Computed values

## Pt5Ga3/Ge(100)
r2SCAN with HSE06 band edges results
remark: this method failed its lab check
electron injection barrier: 0.58 eV
hole injection barrier: 0.07 eV

## largely disordered Zn3Zr deposited on a-Al2O3, interfacial oxygen 4.5 nm⁻²
r2SCAN results
remark: a learned potential made the glass; this method failed its lab check
effective work function: 4.079 eV

## cubic V3Sb(110) deposited on cubic V(110)
r2SCAN+rVV10 results
work of separation per unit area: 5.23 J/m2
shortest nearest-neighbour distance across the interface: 2.13 Å
contact potential V_c: -1.15 eV

## NbRh/Cd2SeTe(001)
r2SCAN with HSE06 band edges results
remark: this method failed its lab check
electron injection barrier: 0.48 eV
hole injection barrier: 0.61 eV

## TiAl(101) on C54-structured TiSi2(001)
r2SCAN+rVV10 results
remark: this method failed its lab check
interface separation energy: 3.89 J/m2
metal–substrate work of adhesion W_a (not exceeding 2σ_metal): 3.89 J/m2
contact angle: 26 degrees

## P4/mbm Ta3B2(110) on Pnma YScO3(100)
r2SCAN+rVV10 results
remark: this method failed a lab check: work of separation
work of separation per unit area: 2.23 J/m2

## a-Dy0.6Ga0.4O1.5/Si
r2SCAN results
remark: a learned potential made the glass; this method failed its lab check
dielectric film density: 7.137 g cm⁻³
optical permittivity of the dielectric: 3.650

## P21 HfZrO4(001) [ferroelectric hafnia (100)] on C2/c BiVO4(010)
r2SCAN+rVV10 results
work of separation per unit area: 2.32 J/m2
shortest nearest-neighbour distance across the interface: 2.22 Å
interface dipole barrier: -0.10 eV

## YZn3 on GaP(001)
r2SCAN results
energy per unit interface area: 0.05 J/m2

## cubic AlAs(110) on top of tetragonal SrWO4(001)
r2SCAN+rVV10 with HSE06 band edges results
band offset VBM(film) − VBM(substrate): 3.58 eV
band offset CBM(film) − CBM(substrate): -0.39 eV

## β-In0.5Al0.5GaO3/β-Ga1.75Al0.25O3 interface (substrate: β-Ga1.75Al0.25O3(001))
a dielectric-dependent hybrid with spin–orbit coupling results
band offset CBM(second layer) − CBM(first layer): 0.269 eV
computed bandgap of the first layer: 4.823 eV
computed bandgap of the second layer: 5.297 eV

## Se_Si substitutional impurity at the NiSi2(001)∥Si(001) interface, 1.69×10¹⁴ per cm²
HSE06 results
remark: a lone dopant may differ; an idealized interface; the same calculation in r2SCAN failed its lab check
energy with respect to the main interfacial site when replacing Si in the silicon interior: 0.67 eV
energy at the substitutional site in the third Si atomic layer relative to the main interface site: 0.35 eV
energy of the dopant on an interfacial Si site with respect to the main interface site: 0.27 eV
energy at the Si site in the second atomic layer of NiSi2 relative to the main interface site: 0.00 eV
energy at the Si site in bulk NiSi2 relative to the main interface site: 0.77 eV

## AlSb/ZnTe on Hg0.25Cd0.75Se(110)
HSE06 with spin–orbit coupling results
band offset VBM(first layer) − VBM(second layer): 0.427 eV
computed bandgap of the first layer: 1.473 eV
computed bandgap of the second layer: 1.917 eV

## Fm-3m ZrO2(110), distorted by relaxation, on Pm-3m FeCo(110)
r2SCAN+rVV10 results
remark: it rests on a soft mode; an idealized interface; this method failed its lab check
inverse interfacial capacitance density including ionic relaxation: 0.8 m²/F
relaxed-ion EOT penalty: 0.3 Å

## Nb3Sn/CdS(10-10)
r2SCAN results
energy per unit interface area: 0.54 J/m2

## hexagonal TiSe(10-10) deposited on trigonal Te(10-10)
r2SCAN+rVV10 results
remark: this method failed a lab check: work of separation
work of separation per unit area: 0.94 J/m2